Computed values

Sb10Se3 (space group R-3m), neutral Se vacancy (3-fold site), 52-atom cell, Sb-rich
functional: vdW-DF-cx
remark: doubtful: it includes the strain energy of another functional's geometry
defect formation energy: 1.62 eV

MgRuGa2 (space group P21/c)
functional: PBEsol
density of states within about 0.4 eV of the Fermi level: 0.425 states/eV per atom

romarchite (tin monoxide), Y substituting for Sn (Y_Sn), 1 in 16
functional: vdW-DF3-opt1
density of states within about 0.4 eV of the Fermi level: 0.114 states/eV per atom

LaNi3Cu2 (space group P6/mmm), neutral La vacancy, 36-atom cell
functional: WC
density of states within about 0.4 eV of the Fermi level: 0.877 states/eV per atom